DFT results

## TaC/Ga0.67Sc0.33N/TaC stack in short circuit ((0001)-oriented wurtzite film, C-terminated (111) electrodes), single-domain film 8 cation planes thick, atomically sharp contacts, less abundant cation ordered in zigzag chains, rock-salt TaC strained to match the film, interface at the tail of the polarization vector
r2SCAN+rVV10 results
remark: not checked against measurements
density of atomic contacts across the interface between film-side Sc and electrode-side Ta: 10.6 per nm²
shortest Sc(film)–Ta(electrode) distance: 3.27 Å
⟨d⟩ of Sc(film)–Ta(electrode) contacts: 3.28 Å

## reaction Rh(EtCp)(chd)* → Rh(EtCp)* + chd* on Rh(111) precovered with 1.3 (EtCp) per nm², 1.57 nm² cell, chd: 1,3-cyclohexadiene
harmonic transition-state theory on r2SCAN+rVV10//rev-vdW-DF2 results
remark: the same calculation in rev-vdW-DF2 missed its lab check on clean surfaces' barriers; a lower path may have been missed; only an estimate, as no saddle converged; the slab's lower magnetic state isn't used; may be too fast, as any rise to the separated fragments isn't counted
log10 of the forward rate constant in s⁻¹ at 200 °C: -16.0
log10 of the forward rate constant in s⁻¹ at 300 °C: -10.9
log10 of the forward rate constant in s⁻¹ at 400 °C: -7.3
log10(sr) at 300 °C, with sr the reactive sticking coefficient without blocking by the layer: -14.8

## (0001) face of beta-Si3N4 carrying 6.0 OH sites and 6.0 NH sites per nm², band of the O-H stretch of hydrogen-bonded OH bonded to Si (3 modes per cell) at the reacting site before the step O-H* + HfCl4 → O-HfCl3* + HCl, 1.5 nm² per periodic cell
r2SCAN+rVV10 results
remark: such values missed their lab check in r2SCAN+rVV10; rough for a hydrogen-bonded group
anharmonic vibrational frequency in the Morse approximation: 3392 cm-1

## low quartz (SiO2), Cu_i-S_O associate, charge 0, spin 1/2, about C1 symmetry, nucleus: Si with 3 O at 1.63 to 1.66 Å, 1 Cu at 2.26 Å and 1 S at 2.42 Å, 2.26 Å from the atom with the most spin
HSE results
remark: this charge is never the stable one; the isotropic part lacks core polarization
²⁹Si isotropic hf coupling (Axx + Ayy + Azz)/3: -414 MHz
b(²⁹Si) (A∥ = a + 2b): -22.5 MHz